With PBE, we obtain for fcc La (Fm-3m) (+2% biaxial strain in the (001) plane) a ρ0λ within the basal plane of 8.088 10⁻¹⁶ Ω m², a ρ0 × λ (∥ c) of 8.272 10⁻¹⁶ Ω m² and a direction-averaged in-plane stress σip (positive for tension) of 0.703 GPa.
Calculations on delta-SnAu (under 6 GPa) with PBEsol yield a ρ0λ within the basal plane of 10.06 10⁻¹⁶ Ω m² and a ρ0 × λ (∥ c) of 11.63 10⁻¹⁶ Ω m².
With PBE, we obtain for AlB2-type YB2 (P6/mmm) (-1.2% biaxial strain in the (0001) plane) a ρ0λ within the basal plane of 9.968 10⁻¹⁶ Ω m², a ρ0 × λ (∥ c) of 14.05 10⁻¹⁶ Ω m², a ΔE vs. the undeformed cell of 4.334 meV per atom and a direction-averaged in-plane stress σip (positive for tension) of -4.746 GPa.
With r2SCAN, we obtain for trigonal VTaC2 (P3m1) (cell parameters taken from TaSiC2) a ρ0λ within the basal plane of 13.21 10⁻¹⁶ Ω m² and a ρ0 × λ (∥ c) of 5.120 10⁻¹⁶ Ω m².
Calculations on tetragonal Al2IrTi (I-4m2) (cell parameters taken from TiAgAl2) with PBEsol yield a ρ0λ within the basal plane of 24.63 10⁻¹⁶ Ω m² and a ρ0 × λ (∥ c) of 7.253 10⁻¹⁶ Ω m².
Calculations on Hf2NbC2N (P3m1) with r2SCAN yield a ρ0λ within the basal plane of 13.32 10⁻¹⁶ Ω m², a ρ0 × λ (∥ c) of 25.34 10⁻¹⁶ Ω m², a Poisson's ratio from the Hill-averaged bulk and shear moduli of 0.215, a polycrystalline longitudinal sound velocity of 6.773 km s⁻¹, a vt (polycrystal) of 4.083 km s⁻¹ and a Debye characteristic temperature from elastic data of 589.7 K.
With PBEsol, we obtain for tetragonal Au2Sc (I4/mmm) a ρ0λ within the basal plane of 15.44 10⁻¹⁶ Ω m² and a ρ0 × λ (∥ c) of 16.92 10⁻¹⁶ Ω m².
With PBEsol, we obtain for trigonal ditantalum boride (P-3m1) a ρ0λ within the basal plane of 7.792 10⁻¹⁶ Ω m² and a ρ0 × λ (∥ c) of 11.77 10⁻¹⁶ Ω m².
Calculations on PdAgSn2 (P-3m1) (on the lattice of PdNiSn2) with PBEsol yield a ρ0λ within the basal plane of 9.181 10⁻¹⁶ Ω m² and a ρ0 × λ (∥ c) of 12.37 10⁻¹⁶ Ω m².
With PBEsol, we obtain for hexagonal close-packed osmium (-1.6% isotropic strain within the (0001) plane) a ρ0λ within the basal plane of 6.127 10⁻¹⁶ Ω m², a ρ0 × λ (∥ c) of 4.218 10⁻¹⁶ Ω m², a ΔE vs. the undeformed cell of 22.56 meV per atom and a direction-averaged in-plane stress σip (positive for tension) of -16.96 GPa.
With PBEsol, we obtain for gamma titanium aluminide (+1.5% isotropic strain within the (001) plane) a ρ0λ within the basal plane of 8.162 10⁻¹⁶ Ω m², a ρ0 × λ (∥ c) of 10.54 10⁻¹⁶ Ω m² and a direction-averaged in-plane stress σip (positive for tension) of 2.253 GPa.
Calculations on hexagonal nickel selenide (P63/mmc) with PBEsol yield a ρ0λ within the basal plane of 10.45 10⁻¹⁶ Ω m² and a ρ0 × λ (∥ c) of 5.761 10⁻¹⁶ Ω m².
Calculations on titanium nitride (uniaxial strain ∥ [111]: -1%) with r2SCAN yield a ρ0λ within the basal plane of 6.015 10⁻¹⁶ Ω m², a ρ0 × λ (∥ c) of 5.891 10⁻¹⁶ Ω m², a ΔE vs. the undeformed cell of 1.294 meV per atom and a stress along the uniaxial loading direction (positive for tension) of -4.516 GPa.
Calculations on hexagonal ruthenium aluminide (P-6m2) with PBEsol yield a ρ0λ within the basal plane of 11.74 10⁻¹⁶ Ω m² and a ρ0 × λ (∥ c) of 4.713 10⁻¹⁶ Ω m².
Calculations on TiNbC (P3m1) with PBEsol yield a ρ0λ within the basal plane of 8.085 10⁻¹⁶ Ω m² and a ρ0 × λ (∥ c) of 9.651 10⁻¹⁶ Ω m².
With r2SCAN, we obtain for cubic barium (Im-3m) (uniaxial strain ∥ [111]: +2.4%) a ρ0λ within the basal plane of 27.23 10⁻¹⁶ Ω m², a ρ0 × λ (∥ c) of 24.93 10⁻¹⁶ Ω m², a ΔE vs. the undeformed cell of 2.345 meV per atom and a stress along the uniaxial loading direction (positive for tension) of 0.460 GPa.